DFT results

With HSE06+SOC, we obtain for Ca4Te2SeS (P2/m) an electrical conductivity per relaxation time σ/τ of the undoped material at 900 K of 3.2e-05 ×10¹⁸ per Ω m s. With r2SCAN+SOC, we obtain for SnHgS (P21/m) (remark: The undoped crystal's own electrons and holes change the coefficient by 10 μV/K or more up to 10²⁰ per cm³ at 300 K, up to 10²⁰ at 600 K and up to 10²⁰ at 900 K, and the second set's often at heavier doping and lower temperature too. Those values hang on the overlap, and on giving electrons and holes the same relaxation time. r2SCAN can close a real gap. HSE06 gives these bands no gap) an electrical conductivity per relaxation time σ/τ of the undoped material at 300 K of 14 ×10¹⁸ per Ω m s, an electrical conductivity per relaxation time σ/τ of the undoped material at 600 K of 19 ×10¹⁸ per Ω m s and an electrical conductivity per relaxation time σ/τ of the undoped material at 900 K of 26 ×10¹⁸ per Ω m s. Calculations on alpha-SnSe (Pnma) with HSE06+SOC yield an undoped conductivity σ along lattice vector a divided by scattering time τ at 600 K of 0.00023 ×10¹⁸ per Ω m s, an undoped conductivity σ along lattice vector a divided by scattering time τ at 900 K of 0.016 ×10¹⁸ per Ω m s, a conductivity-to-relaxation-time ratio (undoped, b direction, 600 K) of 0.00053 ×10¹⁸ per Ω m s, a conductivity-to-relaxation-time ratio (undoped, b direction, 900 K) of 0.025 ×10¹⁸ per Ω m s, a σcc/τ at zero doping and T = 600 K of 0.00049 ×10¹⁸ per Ω m s and a σcc/τ at zero doping and T = 900 K of 0.022 ×10¹⁸ per Ω m s. With r2SCAN+SOC, we obtain for Pt2Y2O7 (Fd-3m) (remark: The holes are so heavy that they may hop rather than move in bands, which the calculation assumes) an electrical conductivity per relaxation time σ/τ of the undoped material at 900 K of 0.00034 ×10¹⁸ per Ω m s. Calculations on C6H3CsN2O6 (P-1) with r2SCAN+SOC (remark: The holes are so heavy that they may hop rather than move in bands, which the calculation assumes) yield an electrical conductivity per relaxation time σ/τ of the undoped material at 900 K of 0.00023 ×10¹⁸ per Ω m s. With r2SCAN+SOC, we obtain for CuNbF6 (Fm-3m) (remark: The undoped crystal's own electrons and holes change the coefficient by 10 μV/K or more up to 10¹⁹ per cm³ at 600 K and up to 10²⁰ at 900 K, and the second set's often at heavier doping and lower temperature too. Those values hang on the gap, and on giving electrons and holes the same relaxation time. r2SCAN usually makes a gap too narrow. HSE06 gives these bands a gap of 1.89 eV) an electrical conductivity per relaxation time σ/τ of the undoped material at 300 K of 6.7e-05 ×10¹⁸ per Ω m s, an electrical conductivity per relaxation time σ/τ of the undoped material at 600 K of 0.062 ×10¹⁸ per Ω m s and an electrical conductivity per relaxation time σ/τ of the undoped material at 900 K of 0.57 ×10¹⁸ per Ω m s. With HSE06+SOC, we obtain for HfZnPN (R-3m) an undoped conductivity σ along lattice vector a divided by scattering time τ at 600 K of 0.0054 ×10¹⁸ per Ω m s, an undoped conductivity σ along lattice vector a divided by scattering time τ at 900 K of 0.13 ×10¹⁸ per Ω m s, a σcc/τ at zero doping and T = 600 K of 0.0017 ×10¹⁸ per Ω m s and a σcc/τ at zero doping and T = 900 K of 0.034 ×10¹⁸ per Ω m s. Calculations on In2F3 (C2/m) with r2SCAN+SOC yield an intrinsic σ/τ along the most conductive axis at 600 K of 3.7e-05 ×10¹⁸ per Ω m s, an intrinsic σ/τ along the most conductive axis at 900 K of 0.0042 ×10¹⁸ per Ω m s, a relaxation-time-normalized conductivity at 600 K (undoped, second-highest principal value) of 1.5e-05 ×10¹⁸ per Ω m s, a relaxation-time-normalized conductivity at 900 K (undoped, second-highest principal value) of 0.0018 ×10¹⁸ per Ω m s, an intrinsic conductivity per relaxation time σ/τ at 600 K along the least conductive axis of 1.1e-05 ×10¹⁸ per Ω m s and an intrinsic conductivity per relaxation time σ/τ at 900 K along the least conductive axis of 0.0011 ×10¹⁸ per Ω m s.